With r²SCAN on HSE06 geometries, we obtain for Si on In's site next to Zn on In's site in bixbyite In2O3 (space group Ia-3) (charge +1, spin 1/2, on the In site with 6 O at a mean 2.19 Å and the In site with 6 O at a mean 2.19 Å, about C1 symmetry, nucleus: In with 6 O at 2.14 to 2.41 Å, 2.19 Å from the atom with the most spin) (remark: a lower, rearranged state exists) a quadrupole coupling eQVzz/h of ¹¹⁵In of 197 MHz and a net spin on the atom (in its Voronoi cell) of -0.003 electrons.